Computed values

amorphous In-Ga oxide (In:Ga = 2:1), O atom (bonded to 3 Ga; 3.00 Å from the defect) at an O vacancy (charge +2; the missing O was bonded to 3 In and 1 Ga; nearest metals Ga at 1.8 Å, In at 2.1 Å, In at 2.1 Å, In at 2.6 Å and Ga at 3.8 Å); HSE06 on r2SCAN geometries (remark: such values missed their lab check; a learned potential made the glass; includes a lasting rearrangement of the glass); ¹⁷O C_Q: 6.08 MHz
a-InZnO (In:Zn = 2:1), O atom (bonded to 2 In and 1 Zn at 1.98 to 2.25 Å), quenched structure 7, no defects; r2SCAN with semicore states (remark: such values missed their lab check; a learned potential made the glass); ¹⁷O C_Q: 3.72 MHz
a-GaZnO (Ga:Zn = 5:1), O atom (bonded to 2 Ga and 1 Zn; 2.85 Å from the defect) at an O vacancy holding two H (charge +2; as one H on metal and a hydroxyl; the missing O was bonded to 3 Ga; nearest metals Ga at 1.6 Å, Ga at 2.6 Å, Ga at 3.0 Å, Ga at 3.3 Å and Ga at 3.3 Å); HSE06 on r2SCAN geometries (remark: such values missed their lab check; a learned potential made the glass); ¹⁷O C_Q: -5.89 MHz
a-GaZnO (Ga:Zn = 2:1), O atom (bonded to 2 Ga and 1 Zn at 1.83 to 2.14 Å), quenched structure 6, no defects; LAK on r2SCAN geometries (remark: such values missed their lab check; a learned potential made the glass; the sign means little, as η is near 1); ¹⁷O C_Q: 3.36 MHz
amorphous multicomponent oxide with In, Ga and Zn cations in a mole ratio of 1:3:6, O atom (bonded to 1 In and 2 Zn at 1.89 to 2.02 Å), quenched structure 7, no defects; r2SCAN with semicore states (remark: such values missed their lab check; a learned potential made the glass); ¹⁷O C_Q: 4.46 MHz
amorphous multicomponent oxide with In, Ga and Zn cations in a mole ratio of 1:1:2, O atom (bonded to 1 In, 1 Ga and 1 Zn; 2.75 Å from the defect) at an O vacancy (charge +2; the missing O was bonded to 1 Ga and 3 Zn; nearest metals Zn at 2.2 Å, Zn at 2.3 Å, Zn at 2.3 Å, Ga at 2.7 Å and Zn at 3.2 Å); LAK on r2SCAN geometries (remark: such values missed their lab check; a learned potential made the glass); ¹⁷O C_Q: 3.00 MHz
amorphous In-Ga-Zn oxide (In:Ga:Zn = 2:3:1), O atom (bonded to 1 In and 2 Ga at 1.87 to 2.17 Å), defect-free, quenched sample 4; r2SCAN with semicore states (remark: such values missed their lab check; a learned potential made the glass); ¹⁷O C_Q: 4.55 MHz
amorphous In-Ga-Zn oxide (In:Ga:Zn = 1:3:2), O atom (bonded to 3 Ga; to 3 Ga and 1 Zn without the defect; 2.28 Å from the defect) at an O vacancy (charge 0; the missing O was bonded to 1 In, 2 Ga and 1 Zn; nearest metals In at 1.6 Å, Ga at 2.0 Å, Zn at 2.1 Å, Ga at 2.2 Å and Zn at 3.6 Å); r2SCAN meta-GGA (remark: such values missed their lab check; a learned potential made the glass); ¹⁷O C_Q: 3.84 MHz; quadrupolar asymmetry parameter ηQ: 0.78
amorphous multicomponent oxide with In, Ga and Zn cations in a mole ratio of 1:4:1, O atom (bonded to 2 Ga and 1 Zn at 1.80 to 1.98 Å), quenched structure 4, no defects; LAK on r2SCAN geometries (remark: such values missed their lab check; a learned potential made the glass); ¹⁷O C_Q: 2.15 MHz
amorphous-phase Ga2O3, O atom (bonded to 3 Ga; 2.73 Å from the defect) at an O vacancy holding one H (charge -1; as H on metal; the missing O was bonded to 3 Ga; nearest metals Ga at 1.9 Å, Ga at 1.9 Å, Ga at 2.0 Å, Ga at 2.6 Å and Ga at 3.2 Å); r2SCAN meta-GGA (remark: such values missed their lab check; a learned potential made the glass; metals trap two of the electrons); ¹⁷O C_Q: 5.07 MHz; quadrupolar asymmetry parameter ηQ: 0.69
a-InGaZnO4 cooled at a rate of 3 × 10¹² K/s, O atom (bonded to 1 In, 1 Ga and 2 Zn; 2.74 Å from the defect) at an O vacancy with one H 4.4 Å away (charge +1; as H on metal; the missing O was bonded to 2 Ga and 1 Zn; the metals nearest to the vacant site are Ga at 1.8 Å, Ga at 2.0 Å, Zn at 2.7 Å, Zn at 2.9 Å and Zn at 3.2 Å); HSE06 on r2SCAN geometries (remark: such values missed their lab check; a learned potential made the glass; the sign means little, as η is near 1); ¹⁷O C_Q: 2.58 MHz
a-InZnO (In:Zn = 1:2), O atom (bonded to 2 In and 1 Zn; 2.74 Å from the defect) at interstitial H (charge +1; as a hydroxyl; nearest metals In at 2.5 Å, In at 2.5 Å, In at 2.6 Å, In at 2.7 Å and In at 3.5 Å); r2SCAN meta-GGA (remark: such values missed their lab check; a learned potential made the glass; includes a lasting rearrangement of the glass; the sign means little, as η is near 1); ¹⁷O C_Q: -3.79 MHz; quadrupolar asymmetry parameter ηQ: 0.96
amorphous In-Ga-Zn oxide (In:Ga:Zn = 3:2:1), O atom (bonded to 1 In and 2 Ga; 3.03 Å from the defect) at an O vacancy holding two H (charge +2; as one H on metal and a hydroxyl; the missing O was bonded to 1 In, 1 Ga and 1 Zn; nearest metals Zn at 1.9 Å, Ga at 1.9 Å, In at 2.3 Å, Ga at 3.3 Å and In at 3.7 Å); HSE06 on r2SCAN geometries (remark: such values missed their lab check; a learned potential made the glass); ¹⁷O C_Q: 4.62 MHz
amorphous In-Ga-Zn oxide (In:Ga:Zn = 3:1:1), O atom (bonded to 4 In; 2.99 Å from the defect) at an O vacancy (charge +2; the missing O was bonded to 3 In; nearest metals In at 2.4 Å, In at 2.5 Å, In at 3.0 Å, Zn at 3.1 Å and In at 3.2 Å); HSE06 on r2SCAN geometries (remark: such values missed their lab check; a learned potential made the glass); ¹⁷O C_Q: -3.51 MHz
amorphous In-Ga oxide (In:Ga = 1:5), O atom (bonded to 1 In and 2 Ga; 3.20 Å from the defect) (the lower in coupling of 2 such) at an O vacancy (charge 0; the missing O was bonded to 3 Ga; nearest metals Ga at 1.4 Å, Ga at 1.6 Å, Ga at 2.8 Å, Ga at 3.2 Å and Ga at 3.4 Å); LAK on r2SCAN geometries (remark: such values missed their lab check; a learned potential made the glass); ¹⁷O C_Q: 4.08 MHz
amorphous multicomponent oxide with In, Ga and Zn cations in a mole ratio of 2:1:3, O atom (bonded to 1 In and 3 Zn; 3.31 Å from the defect) at interstitial H (charge +1; as a hydroxyl; nearest metals Ga at 2.4 Å, In at 2.5 Å, Zn at 2.6 Å, Zn at 2.7 Å and In at 3.2 Å); HSE06 on r2SCAN geometries (remark: such values missed their lab check; a learned potential made the glass; includes a lasting rearrangement of the glass); ¹⁷O C_Q: -2.05 MHz